Simulation summary

CrP2 (chromium diphosphide) (No. 187) by WC => wavenumber of the lowest-lying optical phonon at the Brillouin zone centre (negative if imaginary) 299.9 1/cm
NaN3 (sodium azide) (No. 140) by PBEsol => formation energy from the elements -0.13 eV/atom [experimental value: NaN3 (R-3m): formation enthalpy 21.7 kJ/mol (298.15 K)]
MgY2Co2 (No. 71), pressurized to 1.5 GPa by LDA => atomic volume 18.0 Å³/atom
La2Rh (No. 166), (0001) biaxial strain, ε∥ = -2.4%, ε⊥ = 0 by LDA (remark: doubtful: it relaxed to a cell whose proportions differ from the given one's by over 8%) => DOS near EF (about ±0.2 eV) 0.913 states/eV per atom, average electron speed at the Fermi level 4.281 10⁵ m/s, E(ε) − E(0) 12.02 meV/atom, mean in-plane stress (negative in compression) -2.951 GPa
K2Na2TiTe4 (C222), -2% biaxial strain in the (100) plane by r2SCAN => wavenumber of the lowest-lying optical phonon at the Brillouin zone centre (negative if imaginary) -25.81 1/cm
AgInZrSe3 (No. 11) by optB88-vdW (remark: doubtful: it includes the strain energy of another functional's geometry) => formation energy from the elements -0.81 eV/atom
HfNb2Mn (No. 71) by HSE06 => computed energy gap 0.00 eV
AgTi4 (No. 139) by vdW-DF3-opt1 => DOS near EF (about ±0.2 eV) 1.264 states/eV per atom
Ga2AlAs3 (No. 156), biaxial ε∥ = +3.6%, (0001) plane by DD-PBE0 => computed minimum direct energy gap 0.590 eV
V2ZnCu (No. 99) by WC => DOS near EF (about ±0.2 eV) 0.995 states/eV per atom, average electron speed at the Fermi level 3.214 10⁵ m/s
BaB2PbO6 (No. 148), biaxial ε∥ = +2%, (10-10) plane by PBEsol => computed energy gap 1.84 eV
Ga2BiSb (No. 115) by PBEsol => bulk modulus B0 46 GPa
YRhCuSi2 (No. 119), at the lattice parameters of YAuCuSi2 by PBEsol => ρ0λ along c 7.909 10⁻¹⁶ Ω m²
Cd3ZnTe3S (No. 25), -1% strain applied along the [001] axis by r2SCAN => wavenumber of the lowest-lying optical phonon at the Brillouin zone centre (negative if imaginary) 31.66 1/cm
HfZrTi2S8 (No. 156) by rev-vdW-DF2 (remark: doubtful: the gap is so narrow that the bands may be inverted) => electron band mass 0.82 m₀
HfNb2WN4 (No. 25) by HSEsol => computed energy gap 0.00 eV
Cd3Hg3Se2Te4 (No. 8), +2.4% strain applied along the [010] axis by r2SCAN => wavenumber of the lowest-lying optical phonon at the Brillouin zone centre (negative if imaginary) 18.53 1/cm
orthorhombic molybdenum monoboride, biaxial ε∥ = +2.4%, (100) plane by HSEsol (remark: without LO-TO splitting) => highest optical phonon frequency at Γ 654 1/cm
tetradymite-type Sb2SeTe2, sheared by +6.75% between the [1-100] and [0001] axes by rVV10 => E(ε) − E(0) 7.427 meV/atom, shear stress σs 0.842 GPa
Sr2CAs2ClBr (Cm), -1.5% uniaxial strain along [010], other dimensions held by r2SCAN => E(ε) − E(0) 0.768 meV/atom, σ (uniaxial, tension positive) -0.561 GPa
CaZn5Te6 (P-31m) by TM => DOS near EF (about ±0.4 eV) 0.325 states/eV per atom
SnTiF6 (No. 225) by DSH => computed energy gap 6.38 eV
La3YO (No. 221) by AM05 => DOS near EF (about ±0.2 eV) 0.837 states/eV per atom, Hill-averaged shear modulus GH 32.99 GPa, VRH Young's modulus 82.65 GPa, c11 88.61 GPa, c12 39.26 GPa, c44 40.06 GPa
CaZnSi (No. 129) by r²SCAN+D3(BJ) => DOS near EF (about ±0.2 eV) 0.149 states/eV per atom